Task: estimate the r2SCAN+rVV10 result for perovskite CaTiO3 with 6 Pb for Ca in 8 formula units (one quasi-random cell, stress-free, space group Pmm2) (remark: not checked against measurements; functionals give different forms of the perovskite cell).
Answer: mean bond length of Pb 2.585 Å, shortest bond of Pb 2.411 Å, effective coordination number of Pb 7.2, largest displacement of Pb from its ideal site 0.59 Å, mean bond length of Ca 2.502 Å and shortest bond of Ca 2.394 Å

Q: What does r2SCAN+rVV10 give for the (100) boundary between ferroelectric domains with polarizations 180° apart in tetragonal Pb0.667Ca0.333TiO3 (1 random config., N_sites = 180)?
A: The mean bond length of Pb (inside a domain) is 2.734 Å, the mean bond length of Ca (inside a domain) is 2.563 Å, the mean bond length of Ti (inside a domain) is 1.953 Å, the mean bond length of Pb (at the wall) is 2.822 Å, the mean bond length of Ca (at the wall) is 2.726 Å and the mean bond length of Ti (at the wall) is 1.962 Å.